pristine W(110), surface W atom (bonded to 10 W, and to O of the adsorbate; 0.3 Å above the adsorbate-free surface's top heavy atom) beside intact adsorbed O2, coverage 0.88 per nm² by r2SCAN ΔSCF on r2SCAN+rVV10 geometries (remark: its lab check passed, but had no case like this; at best metastable, as a reacted form is lower) -> W 4f7/2 binding energy (referenced to the Fermi level, calibrated to one measured line) 31.56 eV, W 4f7/2 CLS relative to the substrate component 0.17 eV, initial-state contribution to the W 4f7/2 core-level shift relative to the substrate peak 0.18 eV, ΔBE_final(W 4f7/2) vs. substrate peak -0.01 eV
bare MgO(100), W atom (in F5W; bonded to 5 F, and to 2 O of the surface) of the adsorbed product of the step WF6 → WF5* + F*, coverage 0.71 per nm² by HSE06 ΔSCF on r2SCAN+rVV10 geometries (remark: its lab check passed, but had no case like this; its calibration, in a metal, may not carry over; the product may have lower forms; less sure, as electrons probably drifted into a level that the hole pulls down; less sure for a transition metal in a compound) -> W 4f7/2 binding energy (referenced to the vacuum level of the adsorbate-free surface, calibrated to one measured line) 41.31 eV
pristine Ru(0001), W atom (in Cl4W; bonded to 4 Cl, and to 3 Ru of the surface) of reacted WCl6 (split into Cl4W (on Ru) and 2 × Cl (on Ru)), coverage 0.99 per nm² by PBEsol ΔSCF on r2SCAN+rVV10 geometries (remark: its lab check passed, but had no case like this; its calibration, in a metal, may not carry over; other products may be lower; less sure for a transition metal in a compound) -> W 4f7/2 binding energy (referenced to the Fermi level, calibrated to one measured line) 32.16 eV
($\bar{1}$11)-oriented monoclinic HfO$_{2}$ after surface hydroxylation (2.3 × 10¹⁴ terminal and 2.3 × 10¹⁴ bridging OH groups/cm²), W atom (in C12H30N4W; bonded to 4 N, and to 2 O of the surface) of reacted W(NtBu)2(NMe2)2 (turned into C12H31N4OW (with OH from the slab, on Hf and O)), coverage 0.57 per nm² by PBEsol ΔSCF on r2SCAN+rVV10 geometries (remark: its lab check passed, but had no case like this; its calibration, in a metal, may not carry over; other products may be lower; less sure for a transition metal in a compound) -> W 4f7/2 binding energy (referenced to the vacuum level of the adsorbate-free surface, calibrated to one measured line) 38.21 eV
pristine Rh(111), W atom (in Cl3W; bonded to 3 Cl, and to 4 Rh of the surface) of the adsorbed product of the step WCl4* → WCl3* + Cl* (earlier: WCl5 dissociates at its bond to Cl), coverage 1.01 per nm² by PBEsol ΔSCF on r2SCAN+rVV10 geometries (remark: its lab check passed, but had no case like this; its calibration, in a metal, may not carry over; the product may have lower forms; less sure for a transition metal in a compound) -> W 4f7/2 binding energy (referenced to the Fermi level, calibrated to one measured line) 32.30 eV
α-cristobalite SiO$_{2}$(101) surface with 4.9 single silanol groups per nm², W atom (in Cl3HW; bonded to H and 3 Cl, and to 2 O of the surface) of the adsorbed product of the step O-WCl4* + AlHMe2 → O-WHCl3* + AlMe2Cl (earlier: WCl5 binds at O-H and loses Cl as HCl), coverage 0.61 per nm² by HSE06 ΔSCF on r2SCAN+rVV10 geometries (remark: its lab check passed, but had no case like this; its calibration, in a metal, may not carry over; the product may have lower forms; less sure, as electrons probably drifted into a level that the hole pulls down; about the mean of a spin-split line; less sure for a transition metal in a compound) -> W 4f7/2 binding energy (referenced to the vacuum level of the adsorbate-free surface, calibrated to one measured line) 40.82 eV
amorphous Al2O3 between W(110) electrodes with 6.2 more O per nm², added W atom (bonded to 5 O at 1.88 to 2.53 Å and 1 W at 2.69 Å; 2.4 Å into the amorphous Al2O3 from the electrode's outer plane) at W on Al's site (2.4 Å into the amorphous Al2O3 from the electrode's outer plane) in a stack by LAK ΔSCF on r2SCAN geometries (remark: atoms' shifts narrowly missed their lab check; one small model of the interface; the stack has a lower, rebuilt form; includes a wider rearrangement of the stack; a final state screened by an electron from the metal, up to 1 eV under the poorly screened one) -> W 4f7/2 BE (vs. E$_{F}$, calibrated to one measured line) 32.63 eV, W 4f core-level shift relative to the mean binding energy inside the defect-free electrode 1.43 eV
pristine Pd(111), W atom (in F5W; bonded to 5 F, and to 3 Pd of the surface) of the adsorbed product of the step WF6 → WF5* + F*, coverage 0.95 per nm² by r2SCAN ΔSCF on r2SCAN+rVV10 geometries (remark: its lab check passed, but had no case like this; its calibration, in a metal, may not carry over; the product may have lower forms; less sure for a transition metal in a compound) -> W 4f7/2 binding energy (referenced to the Fermi level, calibrated to one measured line) 34.31 eV
clean TiN(100), W atom (in F5W; bonded to 5 F, and to N of the surface) of the adsorbed product of the step WF6 → WF5* + F*, coverage 0.86 per nm² by RPBE ΔSCF on r2SCAN+rVV10 geometries (remark: its lab check passed, but had no case like this; the program warned about the relaxation's electronic state; its calibration, in a metal, may not carry over; the product may have lower forms; about the mean of a spin-split line; less sure for a transition metal in a compound) -> W 4f7/2 binding energy (referenced to the Fermi level, calibrated to one measured line) 32.87 eV
adsorbate-free β-Ga$_{2}$O$_{3}$(010), W atom (in F5W; bonded to 5 F, and to 2 O of the surface) of reacted WF6 (split into F5W (on Ga and O) and F (on Ga)), coverage 0.73 per nm² by PBEsol ΔSCF on r2SCAN+rVV10 geometries (remark: its lab check passed, but had no case like this; the surface is metastable, as it has a lower form; its calibration, in a metal, may not carry over; other products may be lower; less sure, as electrons probably drifted into a level that the hole pulls down; functionals disagree widely; less sure for a transition metal in a compound) -> W 4f7/2 binding energy (referenced to the vacuum level of the adsorbate-free surface, calibrated to one measured line) 42.33 eV
orthorhombic Hf$_{0.5}$Zr$_{0.5}$O$_{2}$ MIM structure with W(001) electrodes, W atom (bonded to 1 H at 1.79 Å, 1 O at 2.27 Å and 7 W at 2.64 to 3.28 Å; bonded to the added H; in the electrode's outer plane that the polarization points towards) at interstitial H (1.4 Å outside the electrode's outer plane that the polarization points towards) in a stack by PBEsol ΔSCF on r2SCAN geometries (remark: atoms' shifts narrowly missed their lab check; one small model of the interface) -> W 4f7/2 BE (vs. E$_{F}$, calibrated to one measured line) 30.87 eV, W 4f core-level shift relative to the mean binding energy inside the defect-free electrode -0.17 eV, W 4f core-level shift in the initial-state approximation, relative to the average for atoms inside the electrode in the absence of the defect -0.02 eV, contribution of final-state effects to the tungsten 4f XPS shift from the mean peak position inside the electrode of the defect-free system -0.15 eV